Calculated properties

HSE gives the Co interstitial (Coᵢ) in tetragonal hafnia (remark: a lower state may be missing; less sure for a partly filled d or f shell; the host's gap may be too narrow; this method missed its lab check) a (+6/+5) defect level above the top of the valence band of 1.20 eV, a (+6/+5) defect level below the bottom of the conduction band of 5.14 eV, a (+5/+2) defect level above the top of the valence band of 2.20 eV, a (+5/+2) defect level below the bottom of the conduction band of 4.14 eV, a (+2/+1) defect level above the top of the valence band of 3.30 eV and a (+2/+1) defect level below the bottom of the conduction band of 3.04 eV.